{"formula": "bare Cu(111) versus 4H-SiC(0001), with one OH on each top Si atom", "case": "initial uptake of tetrakis(ethylmethylamido)hafnium with no inhibitor, precursor partial pressure 10 Pa", "xc": "transition-state theory on r2SCAN+rVV10 (no better than guessing on published processes)", "remark": "this method missed its lab check on sticking probabilities; first steps on ideal surfaces, not a film's selectivity; this approach missed its lab check on selectivity; uptake on Cu(111) may be too high", "orders of magnitude in uptake-rate ratio, Cu(111) over hydroxylated SiC, at 150 °C": 0.3, "orders of magnitude in uptake-rate ratio, Cu(111) over hydroxylated SiC, at 250 °C": 1.5, "orders of magnitude in uptake-rate ratio, Cu(111) over hydroxylated SiC, at 350 °C": 2.4}